Calculated properties

According to r2SCAN+rVV10, ZrO₂:(Sr,Nb) in the polar Pca2₁ phase, on 6.25% and 12.5% of cation sites respectively (all stresses relaxed to zero, one SQS model Zr₂₆Nb₄Sr₂O₆₄, homogeneous (not domain-wall) switching with polar and spacer layers swapped) has a mean displacement of the anion sublattice relative to the cation sublattice of 0.523 Å and a path-averaged effective charge of an anion of -2.00 e.